compound, case, functional, remark, result
an N dangling bond (backed by two Si) with added F near the interface of Si3N4 on the polar faces of Al0.25Ga0.75N, "1.8 Å into the amorphous Si3N4 from interface 2, the N face, (000-1), of Al0.25Ga0.75N against Si3N4", HSE06, one site in one model; this method missed its lab check, "A_iso(29Si) of the atom with the highest spin population, q = -1 -893.9 MHz"
4H-SiC, "oxygen incorporated on the carbon sublattice next to boron incorporated on the carbon sublattice, 4H, q = 0, Cs symmetry", r²SCAN, -, "interatomic distance d_O–Si from the defect O, averaged over 2 adjacent Si atoms 1.814 Å; interatomic distance d_B–Si from the defect B, averaged over 4 adjacent Si atoms 1.917 Å; net integrated spin magnetization 1 Bohr magnetons"